Simulation summary

| crystal | space group | case | functional | remark | density of states within about 0.2 eV of the Fermi level [states/eV per atom] |
|---|---|---|---|---|---|
| orthorhombic Ag$_{4}$Pd$_{3}$ | Immm | (100)-oriented surface, 4.2 Å film | PBEsol | doubtful | 0.587 |